crystal  space group  system  method  remark  work function [eV]
orthorhombic Ir3Co(100) surface  Imm2, orthorhombic  8.1 Å slab  BEEF-vdW  -  5.1
orthorhombic Zr3CoGe2(001) surface  Pnma, orthorhombic  10.4 Å slab  HSEsol  -  4.1
monoclinic Co2PtNi2(001) surface  C2/m, monoclinic  8.1 Å slab  DFT (PBEsol)  -  4.3
tetragonal ZrAu(101) surface  P4/mmm, tetragonal  9.8 Å slab  rSCAN  -  4.3
NpSeO5  -  O-site N (site 3 of 3) in a sheet, with 10% nitrogen  DFT (PBEsol)  doubtful  5.9
Pd6Sn2Si  -  (10-10) slab, ≈12-Å-thick layer, indices in the ordered crystal's lattice basis  DFT (r2SCAN)  -  4.6
Co2AgCu  R3m  (11-20) surface, 3.9 Å film  r2SCAN+rVV10  -  4.3
trigonal IrRhPd(10-10) surface  P-3m1, trigonal  9.4 Å slab  HSE03  -  5.1